First-principles data

formula & symmetry & case & functional & remark & result \\
\hline
Ba3SiO5 & I4/mcm & Y substituting for Ba (10-fold site), 1 in 12 & DFT (r2SCAN) & - & length of lattice vector a 7.219 Å; c-axis length 11.52 Å; average distance from the dopant site to its 10 nearest neighbors 2.871 Å; volumetric strain based on volume per atom -0.044 % \\
monoclinic Ti$_3$PtSi$_4$ & Pm & molybdenum at the titanium position (MoTi) (site 3 of 3), 1 out of 12 & DFT (r2SCAN) & - & length of lattice vector a 4.899 Å; b-axis lattice constant 3.727 Å; c-axis length 6.429 Å; average distance from the dopant site to its 7 nearest neighbors 2.598 Å; volumetric strain based on volume per atom -0.411 % \\
MnFe2Pt2Ni & P4/mmm & - & DFT (r2SCAN) & not the ground state & length of lattice vector a 3.899 Å; c-axis length 10.62 Å \\
tetragonal CuGaAl & P4/nmm & - & DFT (r2SCAN) & - & length of lattice vector a 4.075 Å; c-axis length 5.678 Å \\
monoclinic Co$_2$Zr$_3$Si$_4$ & C2/m & scandium at the zirconium position (ScZr) (13-fold site), 1 out of 9 & DFT (r2SCAN) & - & length of lattice vector a 9.924 Å; b-axis lattice constant 3.875 Å; c-axis length 7.501 Å; average distance from the dopant site to its 13 nearest neighbors 2.850 Å; volumetric strain based on volume per atom -0.143 % \\
hexagonal AgAuAl$_2$O$_4$ & P$\bar{6}$m2 & - & DFT (r2SCAN) & - & length of lattice vector a 2.890 Å; c-axis length 12.24 Å \\
monoclinic ordered Sn$_{0.25}$Ge$_{0.75}$O$_2$ & P2/m & nitrogen at the oxygen position (NO) (site 3 of 4), 1 out of 32 & DFT (r2SCAN) & - & length of lattice vector a 4.495 Å; b-axis lattice constant 2.963 Å; c-axis length 9.029 Å; average distance from the dopant site to its 3 nearest neighbors 1.941 Å; volumetric strain based on volume per atom 0.491 % \\
triclinic Ca$_3$LaPt$_8$ & P1 & - & DFT (r2SCAN) & - & length of lattice vector a 5.447 Å; b-axis lattice constant 5.447 Å; c-axis length 9.411 Å \\
trigonal Cs$_3$Cl$_2$Br & P$\bar{3}$m1 & - & DFT (r2SCAN) & - & length of lattice vector a 5.027 Å; c-axis length 12.31 Å \\
monoclinic CuCdAlTe$_3$ & Cm & lead at the copper position (PbCu), 1 out of 6 & DFT (r2SCAN) & - & length of lattice vector a 14.59 Å; b-axis lattice constant 4.505 Å; c-axis length 6.253 Å; average distance from the dopant site to its 4 nearest neighbors 3.083 Å; volumetric strain based on volume per atom 4.161 % \\
VPt3 & Pm-3m & Ti substituting for V, 1 in 8 & DFT-PBEsol & - & length of lattice vector a 3.874 Å; average distance from the dopant site to its 12 nearest neighbors 2.744 Å; volumetric strain based on volume per atom 0.322 % \\
orthorhombic NaMg$_2$InSe$_4$ & Ama2 & - & DFT (r2SCAN) & - & length of lattice vector a 8.571 Å; b-axis lattice constant 8.578 Å; c-axis length 12.25 Å; crystal density 3.704 g cm⁻³; mean nearest-neighbour distance 2.582 Å; average distance between Na and its 4 nearest neighbours 2.779 Å \\